{"formula": "C22H18Cr2HgO10", "sg": "P-1", "xc": "r2SCAN+rVV10", "average QTAIM atomic volume of Cr [Å³]": 8.5, "average QTAIM atomic volume of Hg [Å³]": 30.0, "average QTAIM atomic volume of H [Å³]": 6.1, "average QTAIM atomic volume of C [Å³]": 9.3, "average QTAIM atomic volume of O [Å³]": 17.6}
{"formula": "LaIn2Bi2", "sg": "Cmcm", "xc": "r2SCAN+rVV10", "hyperbolic window width [eV]": 0.00, "⟨ε_2^inter⟩ (800–2500 nm)": 53}